Simulation summary

r²SCAN ΔSCF on r²SCAN+rVV10 geometries gives a surface Ta atom (bonded to 10 Ta, and to W and 2 Cl of the adsorbate; level with the adsorbate-free surface's top heavy atom; one of 4 alike) beside the adsorbed product of the step WCl5 → WCl4* + Cl* on bare Ta(110) slab (coverage 0.81 per nm²) (remark: its lab check passed, but had no case like this; the product may have lower forms) a Ta 4f7/2 binding energy (referenced to the Fermi level, calibrated to one measured line) of 22.12 eV, a Ta 4f7/2 BE shift from the substrate signal of 0.55 eV, a Ta 4f7/2 initial-state shift vs. the substrate line of 0.53 eV and a ΔBE_final(Ta 4f7/2) vs. substrate peak of 0.02 eV.